{"formula": "cristobalite-like germanium diselenide", "sg": "I-42d, no. 122", "xc": "r2SCAN", "n (E ⊥ c)": 2.605, "refractive index for polarisation parallel to the c-axis": 2.686, "measured": "GeSe2 (phase not stated): refractive index 3.32 (at 589 nm, greatest principal value), refractive index 2.83 (at 589 nm, middle principal value)"}
{"formula": "monoclinic S2SeZn3", "sg": "Cc, no. 9", "xc": "r2SCAN", "refractive index n for polarisation along θ = 85° from z, φ = 0° from x": 2.397, "n (E ∥ b)": 2.398, "refractive index n for polarisation along θ = 5° from z, φ = 180° from x": 2.399}
{"formula": "K2SrP4O12", "sg": "I-4", "xc": "r2SCAN", "n (E ⊥ c)": 1.538, "refractive index for polarisation parallel to the c-axis": 1.518}
{"formula": "monoclinic Se4Te", "sg": "Cc, no. 9", "xc": "r²SCAN and r²SCAN+rVV10", "refractive index n for polarisation along θ = 62° from z, φ = 0° from x": 2.754, "n (E ∥ b)": 3.199, "refractive index for polarisation parallel to the c-axis": 3.841}
{"formula": "BaSrZnP2", "sg": "Cmc21", "xc": "r²SCAN and r²SCAN+rVV10", "na": 2.960, "n (E ∥ b)": 2.923, "refractive index for polarisation parallel to the c-axis": 2.968}
{"formula": "monoclinic Au2GeS2Se2Sr", "sg": "C2, no. 5", "xc": "r2SCAN", "n (E ∥ b)": 2.417, "refractive index n for polarisation along θ = 60° from z, φ = 0° from x": 2.590, "refractive index n for polarisation along θ = 30° from z, φ = 180° from x": 2.780}
{"formula": "kesterite Ag2Se4SiZn", "xc": "r2SCAN", "n (E ⊥ c)": 2.677, "refractive index for polarisation parallel to the c-axis": 2.617}
{"formula": "hexagonal SrAl12O19 (strontium hexaluminate)", "sg": "P63mc, no. 186", "xc": "r2SCAN", "n (E ⊥ c)": 1.757, "refractive index for polarisation parallel to the c-axis": 1.751, "measured": "SrAl12O19 (P63/mmc): refractive index 1.702 (at 589 nm, in the basal plane), refractive index 1.694 (at 589 nm, along c)"}